First-principles data

Task: estimate the r2SCAN+rVV10 result for the (201) surface of antipolar orthorhombic (Pbca) HfO2 (long axis a, with water at a chemical potential of -1.0 eV from a free molecule's energy at 0 K, lowest termination found) (remark: not checked against measurements).
Answer: water areal density 8.1 H2O per nm²